Q: What does PBEsol give for Ca5Pd (P-62m)?
A: The density of states N(E) averaged over approximately E_F ± 0.2 eV is 0.859 states/eV per atom.

Q: What does rev-vdW-DF2 give for Ba2C2Te (C2/m)?
A: The E_form is -0.7 eV per atom.

Q: What does HSE06 give for NbRh2 (Fd-3m)?
A: The frequency of the lowest Γ-point optical mode (negative values denote imaginary frequencies) is -141.3 1/cm.

Q: What does GFN1-xTB (tight binding) give for Ga3VO7 (R3m) (biaxial ε_∥ = +2%, (11-20) plane)?
A: The volume per atom is 12 Å³ per atom.

Q: What does r2SCAN give for V3Co6ZnGa2 (Immm)?
A: The density of states N(E) averaged over approximately E_F ± 0.4 eV is 0.463 states/eV per atom, the spin polarisation of the electronic states near the Fermi level is 59.69 %, the ω_max(Γ) of the simulation cell is 290.7 1/cm, the maximum spin magnetic moment on a single atom is 1.046 Bohr magnetons and the mixing enthalpy with respect to Fm-3m VCo2Ga and Fm-3m VCo2Zn is -0.810 meV atom⁻¹.

Q: What does HSE06 give for V2Ru3 (I4/mmm)?
A: The volume per atom is 13 Å³ per atom.

Task: estimate the PBEsol result for CaMg5La4 (P2/m) (remark: doubtful: the cell and its end members may not have kept one structure).
Answer: mixing enthalpy with respect to R-3m Ca3La2 and R-3m Mg3La2 -11.03 meV atom⁻¹

Q: What does PET-OMat-S (machine-learned potential) give for Cd2LaZn3 (P6/mmm) (remark: without LO-TO splitting)?
A: The highest phonon wavenumber at q = 0 (without LO–TO splitting) is 183 1/cm.